| Formula | Symmetry | measured | Functional | Formation energy [eV per atom] |
|---|---|---|---|---|
| triclinic Mn$_2$Fe$_3$Ti$_3$O$_{12}$ | P1 | - | r2SCAN+U | -2.47 |
| cubic RuIrP | F-43m | - | r2SCAN meta-GGA | -0.43 |
| Li4ZnO3 | Cm | - | r2SCANh | -1.88 |
| orthorhombic barium thiosilicate | Ama2 | - | r2SCAN meta-GGA | -1.83 |
| orthorhombic Rb$_2$PtAs$_2$ | Cmcm | - | DFT (PBE) | -0.49 |
| cubic manganese phosphide | P2$_1$3 | MnP (phase not stated): formation enthalpy -96.2 kJ/mol (298 K, relative to red phosphorus) | DFT (PBE) | -0.52 |
| Cs2PtHg | P-3m1 | - | r2SCAN meta-GGA | -0.25 |
| Fe9Co7 | Pm-3m | - | r2SCAN meta-GGA | -0.20 |
| Ag3Au2SbTe4 | Cmc21 | - | r2SCAN+rVV10 | -0.01 |
| rhombohedral Cd$_3$Ni$_4$O$_8$ | R-3m | - | r2SCAN meta-GGA | -1.12 |
| rhombohedral Lu$_3$RhO$_6$ | R-3 | - | r2SCAN meta-GGA | -3.12 |
| rhombohedral RbCd$_4$As$_3$ | R-3m | - | r2SCAN meta-GGA | -0.35 |
| tetragonal silver pertechnetate | I-42m | - | r2SCAN meta-GGA | -1.18 |
| trigonal Ba$_2$SrAs$_2$ | P-3m1 | - | DFT (PBE) | -1.06 |
| tetragonal KNdRu$_4$P$_4$ | P4/mmm | - | r2SCAN meta-GGA | -0.93 |
| tetragonal Na$_4$VO$_4$Cl | P4/nmm | - | DFT (PBE) | -1.96 |